Simulation summary

SrSm2Se4 (I-42d) was studied in HSE06 hybrid DFT (remark: 4f levels left out), where its calculated minimum direct energy gap equals 2.54 eV and its calculated band gap in the presence of spin-orbit coupling equals 2.36 eV.